Measurements on NaCl (Fm-3m) find an electronic permittivity of 2.32 (squared refractive index extrapolated from visible to infinite wavelength). Measurements on NaCl (phase not stated) find a refractive index of 1.544 (single crystal, typical value). r2SCAN gives sodium chloride (P4_2/mnm, #136) an average high-frequency dielectric constant of 1.994, an isotropically averaged refractive index n(λ → ∞) of 1.412 and a birefringence Δn (n_e − n_o) of -0.001.